Computed values

formula  case  functional  remark  quadrupole coupling C_Q of ¹⁷O [MHz]  field-gradient asymmetry η
amorphous InGaZnO4 with a low mass density of 5.24 g cm⁻³  O atom (bonded to 2 Ga and 1 Zn; 3.98 Å from the defect) at an O vacancy (charge 0; the missing O was bonded to 1 In, 1 Ga and 2 Zn; nearest metals Ga at 1.5 Å, In at 1.9 Å, Zn at 2.4 Å, Zn at 2.5 Å and Zn at 3.6 Å)  DFT-r2SCAN  such values missed their lab check; a learned potential made the glass  4.66  0.72